First-principles data

According to PBE0-1/3, LiAgPb2I6 in R3, no. 146 has a calculated band gap of 4.17 eV.